compound, symmetry, case, functional, remark, result
InGaZnO4, P2/m, "Ag on Ga's site, with its cations ordered, net spin 1 μB at charge +1 and 0 μB at charge 0", HSE06, from an extrapolated curve; such values missed their lab check, "relaxation energy (charge +1, from the geometry of charge 0) 0.73 eV; Huang Rhys factor (charge +1, from the geometry of charge 0) 31"
"F-adsorbed Ge(100) (θ = 15.6 F/nm², clean starting surface: p(2×2), buckled dimers)", -, "removal of one surface atom as GeF4(g), in-plane supercell area: 1.28 nm2", rev-vdW-DF2//r2SCAN+rVV10, "not checked against measurements; a rebuilt layer, which a real surface needn't reach; an upper bound", "removal energy (at the easiest site found, with any ligands taken from the surface) 1.06 eV"
wurtzite GaN doped with Mg on 12.5% of cation sites and charge-compensated by vacancies on 4.17% of the N sites, -, "no applied stress, one SQS realization with cell contents Ga42Mg6N46", PBEsol, "the same calculation in r2SCAN+rVV10 missed its lab check; the gap is narrow, which makes responses unsure", optical permittivity perpendicular to c 6.67; optical permittivity along c 6.77
electron attachment to an isolated BH(OH) molecule with dissociation into neutral BH and the OH⁻ anion, -, -, r2SCAN-D4//ωB97X-D3(BJ), not checked against measurements, thermochemical threshold energy at 0 K 4.36 eV